Simulation summary

LAK on r2SCAN geometries gives rutile GeO2 (P42/mnm) with Hf at 2.08% of the Ge positions and a dopant density of 7.5 × 10²⁰ /cm³ (periodic charge-neutral doping, pristine r2SCAN lattice constants, SOC not included) (remark: not checked against measurements) a band velocity relative to the undoped band's (corrected for the array's band folding, conduction band, at the level that one electron per dopant would reach) of 0.99, a spectral weight kept by the unfolded band (conduction band, at the level that one electron per dopant would reach) of 97 %, a share of the band on Hf (conduction band, at the level that one electron per dopant would reach) of 0.2 % and a share of the band on the replaced atom before doping (conduction band, at the level that one electron per dopant would reach) of 1.2 %.

TASK on r2SCAN geometries predicts that GaSb (F-43m) at a substitutional B doping level of 5.5×10²⁰ cm⁻³ (Ga-site dopant fraction x = 3.12%) (ordered doping with neutral centers, lattice parameters constrained to undoped r2SCAN+rVV10 values, excluding spin-orbit coupling) (remark: not checked against measurements) has a band velocity relative to the undoped band's (corrected for the array's band folding, conduction band, at the level that one electron per dopant would reach) of 0.99, a spectral weight kept by the unfolded band (conduction band, at the level that one electron per dopant would reach) of 86 %, a share of the band on B (conduction band, at the level that one electron per dopant would reach) of 3.5 % and a share of the band on the replaced atom before doping (conduction band, at the level that one electron per dopant would reach) of 1.5 %.

LAK on r2SCAN geometries predicts that SiGe (F-43m) with Zn on 3.12% of the Ge sites (7.3×10²⁰ cm⁻³) (ordered alloy, periodic array of neutral dopants, at the undoped r2SCAN lattice, no spin-orbit coupling) (remark: not checked against measurements; the band is ill-defined at some k-points; the mass is rough, as the band is strongly mixed) has a band velocity relative to the undoped band's (corrected for the array's band folding, at the Fermi surface) of 0.94.

LAK on r2SCAN geometries gives ZnTe (F-43m) at a substitutional Na doping level of 2.8×10²⁰ cm⁻³ (Zn-site dopant fraction x = 1.56%) (ordered doping with neutral centers, lattice parameters constrained to undoped r2SCAN+rVV10 values, excluding spin-orbit coupling) (remark: not checked against measurements) a band velocity relative to the undoped band's (corrected for the array's band folding, at the Fermi surface) of 0.90, a spectral weight kept by the unfolded band (at the Fermi surface) of 88 %, a share of the band on Na (at the Fermi surface) of 0.2 % and a share of the band on the replaced atom before doping (at the Fermi surface) of 0.3 %.

TASK on r2SCAN geometries predicts that SiC (polytype 4H, P63mc) with 7.6×10²⁰ cm⁻³ of Zn impurities at 1.56% occupancy of the Si sublattice (charge-neutral periodic doping, hexagonal site bonded to 4 carbon atoms, cell fixed to the undoped r2SCAN lattice, dopant site symmetry 3m, no spin-orbit interaction) (remark: not checked against measurements; another form is close in energy, and other methods may prefer it) has a band velocity relative to the undoped band's (corrected for the array's band folding, valence band, at the level that one hole per dopant would reach) of 0.88, a spectral weight kept by the unfolded band (valence band, at the level that one hole per dopant would reach) of 62 %, a share of the band on Zn (valence band, at the level that one hole per dopant would reach) of 4.5 % and a share of the band on the replaced atom before doping (valence band, at the level that one hole per dopant would reach) of 0.4 %.

LAK on r2SCAN geometries predicts that crystalline GaAlAs2 (P-4m2) with 6.8×10²⁰ cm⁻³ of Si impurities at 6.25% Al-site occupancy (ordered alloy, neutral dopants in a periodic supercell, undoped r2SCAN lattice parameters, without SOC) (remark: not checked against measurements) has a band velocity relative to the undoped band's (corrected for the array's band folding, at the Fermi surface) of 0.96, a spectral weight kept by the unfolded band (at the Fermi surface) of 93 %, a share of the band on Si (at the Fermi surface) of 4.2 % and a share of the band on the replaced atom before doping (at the Fermi surface) of 1.0 %.

TASK on r2SCAN geometries gives BAs (F-43m) at a substitutional Zn doping level of 5.7×10²⁰ cm⁻³ (B-site dopant fraction x = 1.56%) (periodic charge-neutral doping, pristine r2SCAN lattice constants, SOC not included) (remark: not checked against measurements) a band velocity relative to the undoped band's (corrected for the array's band folding, at the Fermi surface) of 0.92, a spectral weight kept by the unfolded band (at the Fermi surface) of 78 %, a share of the band on Zn (at the Fermi surface) of 5.1 % and a share of the band on the replaced atom before doping (at the Fermi surface) of 0.7 %.

TASK on r2SCAN geometries predicts that InGaZnO4 (R3m) with Nb on 4% of the Ga sites (4.9×10²⁰ cm⁻³) (crystal with Ga and Zn in separate layers, periodic array of neutral dopants, at the undoped r2SCAN lattice, site symmetry m, no spin-orbit coupling) (remark: not checked against measurements) has a band velocity relative to the undoped band's (corrected for the array's band folding, at the Fermi surface) of 0.96, a spectral weight kept by the unfolded band (at the Fermi surface) of 73 %, a share of the band on Nb (at the Fermi surface) of 12 % and a share of the band on the replaced atom before doping (at the Fermi surface) of 0.7 %.